Calculated properties

[harmonic transition-state theory on RPBE//rev-vdW-DF2] the reaction CO* → C* + O* on Rh(211) precovered with 5.6 C per nm², 1.07 nm² cell (remark: the layer has a lower arrangement that the search missed; the layer rearranges into a lower form than its reference): log10 of the unblocked reaction probability per gas-surface encounter at 300 °C (no blocking by the layer) = -15.2
[harmonic transition-state theory on RPBE//rev-vdW-DF2] the reaction CH3OH* → CH3* + OH* on Ir(111) precovered with 1.9 hfac per nm², 1.61 nm² cell, hfac: hexafluoroacetylacetonate: log10 of the unblocked reaction probability per gas-surface encounter at 300 °C (no blocking by the layer) = -26.4
[harmonic transition-state theory on RPBE//rev-vdW-DF2] SiI2(ads) → SiI(ads) + I(ads) on NbSi2(10-12) (Si termination, Si precoverage 15.6 nm⁻²), 1.53 nm² surface supercell (remark: the layer has a lower arrangement that the search missed; the surface itself rearranges; the layer is metastable): base-10 logarithm of the reactive sticking coefficient at 300 °C = 0.0
[harmonic transition-state theory on optB88-vdW//rev-vdW-DF2] reaction SiH3N(CH3)2* → SiH2N(CH3)2* + H* on Si-terminated CoSi2(111) precovered with 2.7 Me-amd per nm², 1.49 nm² cell, Me-amd: N,N'-dimethylacetamidinate (remark: the same calculation in rev-vdW-DF2 missed its lab check on clean surfaces' barriers; the layer has a lower arrangement that the search missed; may be too fast, as any rise to the separated fragments isn't counted): log10 of the unblocked reaction probability per gas-surface encounter at 300 °C (no blocking by the layer) = -7.1
[harmonic transition-state theory on optB88-vdW//rev-vdW-DF2] H abstraction from CH3CH(CH3)OH* to give CH3CH(CH2)OH* and H* on Ru(0001) bearing 1.3 PhEt per nm², 1.59 nm² cell, PhEt: ethylbenzene (remark: the same calculation in rev-vdW-DF2 missed its lab check on clean surfaces' barriers; any barrier to entering the layer is left out; may be too fast, as any rise to the separated fragments isn't counted): log10 of the unblocked reaction probability per gas-surface encounter at 300 °C (no blocking by the layer) = -3.0
[harmonic transition-state theory on RPBE//rev-vdW-DF2] reaction Co(tmeda)Cl2* → Co(tmeda)Cl* + Cl* on Co/Si-terminated CoSi(100) precovered with 14.1 Si per nm², 1.56 nm² cell, tmeda: tetramethylethylenediamine (remark: the surface itself rearranges; may be too fast, as any rise to the separated fragments isn't counted): base-10 logarithm of the reactive sticking coefficient at 300 °C = -7.6
[harmonic transition-state theory on rev-vdW-DF2] the reaction IrCl(CO)3* → IrCl(CO)2* + CO* on Al/Ir-terminated IrAl(110) precovered with 2.0 CH3CH(CH2)CH3 per nm², 1.02 nm² cell (remark: this method missed its lab check on clean surfaces' barriers; may be too fast, as any rise to the separated fragments isn't counted; further bonds break past the saddle): log10 of the unblocked reaction probability per gas-surface encounter at 300 °C (no blocking by the layer) = 0.0
[harmonic transition-state theory on r2SCAN+rVV10//rev-vdW-DF2] the reaction RuH2(PF3)4* → RuH2(PF3)3* + PF3* on Al-terminated RuAl(100) precovered with 1.9 CH3CH(CH2)CH3 per nm², 1.61 nm² cell (remark: the same calculation in rev-vdW-DF2 missed its lab check on clean surfaces' barriers; any barrier to entering the layer is left out; may be too fast, as any rise to the separated fragments isn't counted; further bonds break past the saddle): log10 of the unblocked reaction probability per gas-surface encounter at 300 °C (no blocking by the layer) = -3.2